HSE06 ΔSCF on r²SCAN+rVV10 geometries run on a-HfO2 (6.7 OH/nm²), Hf atom (in C6H17HfN2O; bonded to O and 2 N, and to 3 O of the surface) of the adsorbed product of the step O-Hf(NEtMe)3* + H2O → O-Hf(NEtMe)2(OH)* + HNEtMe (earlier: Hf(NEtMe)4 binds at O-H and loses NEtMe as HNEtMe), θ = 0.84 nm⁻² (remark: its lab check passed, but had no case like this; one small patch, and a learned potential made the glass; its calibration, in a metal, may not carry over; the product may have lower forms; less sure for a transition metal in a compound) finished: core-level Hf 4f7/2 binding energy (from the vacuum level of the adsorbate-free surface, calibrated to one measured line) = 19.90 eV